We ran PBEsol + SOC + Landauer transport on Al at the symmetric Σ3 (111)[1-10] tilt GB in body-centered cubic W (substituting for W, 2.87 solute atoms per nm²) (remark: the same calculation in r2SCAN missed its lab check on pure metals' clean boundaries; the functionals differ widely on the added resistance; may not be converged) and found that its specific resistance added to the clean boundary's is 0.43 fΩ m², its specific resistance is 1.88 fΩ m², its mean electron reflection probability is 59.8 % and its Landauer conductance per area is 0.3185 ×10¹⁵ S/m².